DFT results

Ir(111) at +1.5% strain, 400 °C by RPBE harmonic vibrations => C–O stretching wavenumber of CO adsorbed at a top site 2043 cm^-1
+1.5% strained Rh₃Cu/Ir(111) surface at 180 °C by RPBE harmonic vibrations => C–O stretching wavenumber of CO adsorbed at a top site 2014 cm^-1
Ni₃Ru/Ni(111) surface (T = 0 °C) by RPBE harmonic vibrations => C–O stretching wavenumber of CO adsorbed at a top site 2007 cm^-1